Calculated properties

tetragonal BaCuSi (#129) was studied in PET-OMAD-S (machine-learned potential), where its elastic stiffness coefficient c11 equals 82.50 GPa, its elastic stiffness coefficient c12 equals -14.34 GPa, its elastic stiffness coefficient c13 equals -0.07 GPa, its elastic stiffness coefficient c33 equals -0.13 GPa and its elastic stiffness coefficient c44 equals -0.15 GPa.
tetragonal BaCdBiF (#129) was studied in DFT-PBEsol (remark: doubtful: the cell is unstable against strain in DFT), where its elastic stiffness coefficient c11 equals 88.98 GPa, its elastic stiffness coefficient c12 equals 20.36 GPa, its elastic stiffness coefficient c13 equals 29.83 GPa, its elastic stiffness coefficient c33 equals 43.24 GPa and its elastic stiffness coefficient c44 equals -53.89 GPa.
tetragonal Ti2TaZn (#123) was studied in MACE-MPA-0 (machine-learned potential), where its elastic stiffness coefficient c11 equals 122.9 GPa, its elastic stiffness coefficient c12 equals 123.2 GPa, its elastic stiffness coefficient c13 equals 101.9 GPa, its elastic stiffness coefficient c33 equals 163.2 GPa and its elastic stiffness coefficient c44 equals 80.84 GPa.
Within DFT (r2SCAN), cubic MgPtZn (#216) is found to have an elastic stiffness coefficient c11 of 126.9 GPa and an elastic stiffness coefficient c12 of 78.16 GPa.
tetragonal ScMnPt2 (#139) was studied in SevenNet-l3i5 (machine-learned potential), where its elastic stiffness coefficient c11 equals 169.0 GPa, its elastic stiffness coefficient c12 equals 83.76 GPa, its elastic stiffness coefficient c13 equals 130.1 GPa, its elastic stiffness coefficient c33 equals 217.2 GPa and its elastic stiffness coefficient c44 equals 60.34 GPa.
Within PET-OMAD-S (machine-learned potential), tetragonal AgZnGa (#107) is found to have an elastic stiffness coefficient c11 of 73.81 GPa, an elastic stiffness coefficient c12 of 85.33 GPa, an elastic stiffness coefficient c13 of 72.84 GPa, an elastic stiffness coefficient c33 of 166.5 GPa and an elastic stiffness coefficient c44 of 34.99 GPa.
Within PET-OMat-S (machine-learned potential), tetragonal Mg2LaZn2 (#139) is found to have an elastic stiffness coefficient c11 of 48.73 GPa, an elastic stiffness coefficient c12 of 57.18 GPa, an elastic stiffness coefficient c13 of 32.95 GPa, an elastic stiffness coefficient c33 of 86.50 GPa and an elastic stiffness coefficient c44 of 31.66 GPa.
Within SevenNet-0 (machine-learned potential), rhombohedral LuMoN3 (#161) is found to have an elastic stiffness coefficient c11 of 102.5 GPa, an elastic stiffness coefficient c12 of 157.3 GPa, an elastic stiffness coefficient c13 of 45.58 GPa, an elastic stiffness coefficient c33 of 104.1 GPa, an elastic stiffness coefficient c44 of -886.5 GPa and a largest normal-mode wavenumber at the simulation cell's Brillouin-zone center of 716.3 cm-1.
rhombohedral Tl2InWO3F3 (#146) was studied in PET-OMat-S (machine-learned potential), where its elastic stiffness coefficient c11 equals 34.51 GPa, its elastic stiffness coefficient c12 equals 34.92 GPa, its elastic stiffness coefficient c13 equals 23.59 GPa, its elastic stiffness coefficient c33 equals 32.00 GPa, its elastic stiffness coefficient c44 equals 7.72 GPa and its largest normal-mode wavenumber at the simulation cell's Brillouin-zone center equals 810.6 cm-1.
Within DFT-PBEsol, hexagonal SrNiS3 (#194) (remark: doubtful: the cell is unstable against strain in DFT) is found to have an elastic stiffness coefficient c11 of 60.35 GPa, an elastic stiffness coefficient c12 of 44.09 GPa, an elastic stiffness coefficient c13 of 39.84 GPa, an elastic stiffness coefficient c33 of 71.58 GPa and an elastic stiffness coefficient c44 of -21.39 GPa.
Within SevenNet-0 (machine-learned potential), rhombohedral NiAgCu4Al2 (#160) is found to have an elastic stiffness coefficient c11 of 192.6 GPa, an elastic stiffness coefficient c12 of 117.7 GPa, an elastic stiffness coefficient c13 of 100.1 GPa, an elastic stiffness coefficient c33 of 196.6 GPa and an elastic stiffness coefficient c44 of 12.96 GPa.
Within PET-OMAD-S (machine-learned potential), tetragonal LaRhBN (#129) is found to have an elastic stiffness coefficient c11 of 214.6 GPa, an elastic stiffness coefficient c12 of 119.7 GPa, an elastic stiffness coefficient c13 of 82.58 GPa, an elastic stiffness coefficient c33 of 281.0 GPa and an elastic stiffness coefficient c44 of -49.82 GPa.
Within DFT-PBEsol, cubic TaRhCuGa (#216) (remark: doubtful: the cell is unstable against strain in DFT) is found to have an elastic stiffness coefficient c11 of 197.5 GPa, an elastic stiffness coefficient c12 of 217.2 GPa and an elastic stiffness coefficient c44 of 79.37 GPa.
cubic MgPtCuIn (#216) was studied in SevenNet-0 (machine-learned potential), where its elastic stiffness coefficient c11 equals 100.8 GPa, its elastic stiffness coefficient c12 equals 106.6 GPa and its elastic stiffness coefficient c44 equals 31.51 GPa.
Within PET-OMat-S (machine-learned potential), tetragonal CaAu2In2 (#139) is found to have an elastic stiffness coefficient c11 of 50.15 GPa, an elastic stiffness coefficient c12 of 68.77 GPa, an elastic stiffness coefficient c13 of 54.28 GPa, an elastic stiffness coefficient c33 of 88.83 GPa and an elastic stiffness coefficient c44 of 11.41 GPa.
Within PET-OMAD-S (machine-learned potential), rhombohedral CaNiO3 (#167) is found to have an elastic stiffness coefficient c11 of 240.5 GPa, an elastic stiffness coefficient c12 of 190.6 GPa, an elastic stiffness coefficient c13 of 111.8 GPa, an elastic stiffness coefficient c33 of 247.7 GPa and an elastic stiffness coefficient c44 of -45.11 GPa.